Calculations on Ag2Ga2Al3 (P-1, no. 2) with DFT-r2SCAN yield a PDOS(EF) of silver 4d orbitals per eV per atom of Ag of 0.071, a PDOS(EF) of gallium 4s orbitals per eV per atom of Ga of 0.11, a PDOS(EF) of gallium 4p orbitals per eV per atom of Ga of 0.29 and a PDOS(EF) of aluminum 3p orbitals per eV per atom of Al of 0.23. With DFT-r2SCAN, we obtain for Hf2ZrS (Cmcm, no. 63) a resistivity–mean free path product along the worst axis of 29.8 ×10⁻¹⁶ Ω m².